DFT results

We ran r2SCAN on monoclinic ZrO2 (P21/c) and found that its direction-averaged CLTE at 300 K (full QHA with r2SCAN) is 6.1 10⁻⁶/K, its fraction of the positive contribution to thermal expansion canceled by modes with negative Grüneisen parameters at 300 K (r2SCAN) is 1 %, its min. directional CLTE (r2SCAN, 300 K) is 1.9 10⁻⁶/K and its maximum coefficient of linear thermal expansion in any direction at 300 K (r2SCAN) is 11.4 10⁻⁶/K. Experiment gives it a linear thermal expansion coefficient of 8 10⁻⁶/K (monoclinic, approximate).
We ran r2SCAN on NdRhIn2 (Cmcm) and found that its direction-averaged CLTE at 300 K (full QHA with r2SCAN) is 14.1 10⁻⁶/K, its fraction of the positive contribution to thermal expansion canceled by modes with negative Grüneisen parameters at 300 K (r2SCAN) is 0.00 %, its min. directional CLTE (r2SCAN, 300 K) is 6.7 10⁻⁶/K and its maximum coefficient of linear thermal expansion in any direction at 300 K (r2SCAN) is 16.6 10⁻⁶/K.
When Ca2OsH6 (Fm-3m, No. 225) is calculated with r2SCAN, the direction-averaged CLTE at 300 K (full QHA with r2SCAN) is 18.3 10⁻⁶/K and the fraction of the positive contribution to thermal expansion canceled by modes with negative Grüneisen parameters at 300 K (r2SCAN) is 0.00 %.
When Au2RhIn (P4/mmm) is calculated with r2SCAN, the direction-averaged CLTE at 300 K (full QHA with r2SCAN) is 16.4 10⁻⁶/K, the fraction of the positive contribution to thermal expansion canceled by modes with negative Grüneisen parameters at 300 K (r2SCAN) is 0.00 %, the min. directional CLTE (r2SCAN, 300 K) is 14.0 10⁻⁶/K and the maximum coefficient of linear thermal expansion in any direction at 300 K (r2SCAN) is 14.7 10⁻⁶/K.
When TiFe (Pm-3m) is calculated with r2SCAN, the direction-averaged CLTE at 300 K (full QHA with r2SCAN) is 6.7 10⁻⁶/K and the fraction of the positive contribution to thermal expansion canceled by modes with negative Grüneisen parameters at 300 K (r2SCAN) is 0.00 %.
We ran r2SCAN on LiNbO3-type zinc tin trioxide (R3c, No. 161) and found that its direction-averaged CLTE at 300 K (full QHA with r2SCAN) is 7.6 10⁻⁶/K and its fraction of the positive contribution to thermal expansion canceled by modes with negative Grüneisen parameters at 300 K (r2SCAN) is 0.00 %.